Calculated properties

Calculations on tetragonal CaCo2P2 in I4/mmm, No. 139 with r2SCAN meta-GGA yield a theoretical band gap of 0.00 eV.
Calculations on monoclinic Ag3Al5 in Cm, No. 8 (-1% isotropic strain within the (001) plane) with HSE06 hybrid DFT yield a volume of 16.5 Å³/atom.
With r2SCAN meta-GGA, we obtain for tetragonal Ti4TaAl5 in P4/mmm, No. 123 a volume of 16.2 Å³/atom.
Calculations on hexagonal EuPd5 in P6/mmm, No. 191 (-0.5% isotropic strain within the (0001) plane) with DFT (PBEsol) yield a net magnetic moment of 1.08 μB/atom.
With M08-HX, we obtain for zinc gallate spinel (+1% isotropic strain within the (001) plane) a theoretical band gap of 7.91 eV.
Calculations on zinc-blende GaN in F-43m (+0.8% uniaxial strain along [110]) with HSE06 hybrid DFT yield a theoretical smallest direct gap of 2.998 eV, a hole mass (harmonic mean over directions) of 0.406 m_e, an energy relative to the unstrained cell of 0.661 meV/atom and a uniaxial stress, positive in tension of 2.380 GPa. In experiments on unstrained GaN (P63mc), the hole mass is 0.6 m_e (300 K). In experiments on unstrained GaN (zincblende, F-43m), the band gap is 3.24 eV (300 K, direct).
Calculations on trigonal MnSnCl6 in P312, No. 149 (at the lattice parameters of MgSnCl6) with PBEsol+DMFT yield a largest lasting moment of a d shell in the paramagnet of 4.816 μB and a largest instantaneous moment of a d shell of 4.836 μB.
With OFR2, we obtain for tetragonal Be2Cd3SSe4 in I-4m2, No. 119 (-3% isotropic strain within the (001) plane) (remark: doubtful) a hole mass (harmonic mean over directions) of 0.303 m_e.
With r2SCAN meta-GGA, we obtain for LaHg2Cd in Fm-3m (on the lattice of LaHg2Tl) (remark: doubtful) a density of states within about 0.2 eV of the Fermi level of 0.406 states/eV per atom and a mean Fermi velocity of 9.172 10⁵ m/s.
Calculations on CaC4O4 in I41/amd (-0.8% uniaxial strain along [100]) with r2SCAN meta-GGA yield a theoretical smallest direct gap of 4.261 eV.
With DFT (PBEsol), we obtain for tetragonal TiGeO4 in I-4, No. 82 (at the lattice parameters of SiGeO4) (remark: doubtful: two programs disagree under PBEsol) a theoretical band gap of 4.05 eV.
With HSE06 hybrid DFT, we obtain for monoclinic In2HfSiO7 in Cm, No. 8 (-0.8% axial strain in the [001] direction) a lattice constant a of 6.586 Å, a lattice constant b of 8.883 Å, a lattice constant c of 5.176 Å, a density of 6.131 g/cm³, a mean distance to the nearest neighbour of 1.825 Å and a shortest distance from In to its first shell of neighbours of 2.041 Å.
With rSCAN, we obtain for orthorhombic Au6InSn in Cmmm, No. 65 (sheared by +0.75% between the [100] and [010] axes) a density of states within about 0.2 eV of the Fermi level of 0.346 states/eV per atom.
Calculations on Lu4FeZn3 in P4/mmm with r2SCAN meta-GGA yield an elastic constant C33 of 114.3 GPa, an elastic constant C44 of 62.43 GPa, a Poisson's ratio (Hill average) of 0.260, a longitudinal speed of sound in a polycrystal of 3.775 km/s, a transverse speed of sound in a polycrystal of 2.150 km/s and an elastic Debye temperature of 263.2 K.
With PET-OMat-S (machine-learned potential), we obtain for orthorhombic Mg4NiRhPt2Sb4 in I222, No. 23 (remark: without LO-TO splitting) a highest zone-center phonon frequency of 266 cm-1.
With rVV10, we obtain for cubic Ge3Cl8 in F-43c, No. 219 (external pressure of 4 GPa) a volume of 24.3 Å³/atom.
With SevenNet-l3i5 (machine-learned potential), we obtain for orthorhombic BaSrGe4O6 in Amm2, No. 38 a shear modulus (Hill average) of 13.71 GPa, a Young's modulus (Hill average) of 37.05 GPa, a Poisson's ratio (Hill average) of 0.351, a longitudinal speed of sound in a polycrystal of 3.608 km/s, a transverse speed of sound in a polycrystal of 1.729 km/s and an elastic Debye temperature of 219.1 K.
Calculations on tetragonal Li5PTe in P4/mmm, No. 123 with DFT (PBEsol) yield a hole mass (harmonic mean over directions) of 0.462 m_e, a shear modulus (Hill average) of 29.77 GPa, a Young's modulus (Hill average) of 69.83 GPa, an elastic constant C11 of 88.95 GPa and an elastic constant C12 of -6.19 GPa.
With TM, we obtain for tetragonal BeMnO2 in I-42d, No. 122 (remark: not the ground state) a largest spin moment on one atom of 4.396 μB.
Calculations on Hf4IrNi3 in R-3m with HSE06 hybrid DFT (remark: doubtful: it includes the strain energy of another functional's geometry) yield a formation energy of -0.55 eV/atom.
With r²SCAN+rVV10, we obtain for Mo3ReSe4Te4 in Pm a volume of 23.0 Å³/atom.
Calculations on Sn2SSe3 in Pmn21 with B1WC yield a theoretical band gap of 1.36 eV.
Calculations on Fe3Al in Fm-3m (-3.6% uniaxial strain along [111]) with MEAM (force field) yield an energy relative to the unstrained cell of 13.90 meV/atom and a uniaxial stress, positive in tension of -10.70 GPa.
Calculations on trigonal Hf2Zr2NbS10 in P3m1, No. 156 (external pressure of 1.5 GPa) with rev-vdW-DF2 yield a volume of 20.8 Å³/atom.